Formula	Space group	System	Theory	Result
H2TaNbO6	#148	-	DFT (r2SCAN)	lowest optical phonon frequency at Γ (imaginary shown as negative) -1530 1/cm; average high-frequency dielectric constant 6.527; polarization-averaged long-wavelength refractive index 2.555; Δn (n_e − n_o) -0.024
ordered W0.5Mo0.5O3	#35	optimized from Cmm2 structure 1	DFT-PBEsol	lowest optical phonon frequency at Γ (imaginary shown as negative) -38.76 1/cm
cuprous oxide	#224	-	DFT-PBEsol	lowest optical phonon frequency at Γ (imaginary shown as negative) 62.71 1/cm
TiCu3Al8 intermetallic	#21	-	PET-OMat-S (machine-learned potential)	lowest optical phonon frequency at Γ (imaginary shown as negative) -73.63 1/cm